DFT results

r2SCAN predicts that the (11-20) surface plane of ordered In0.2Ga0.4Al0.4As (R3m) (thickness t = 4.1 Å) has an ionization energy of 5.6 eV.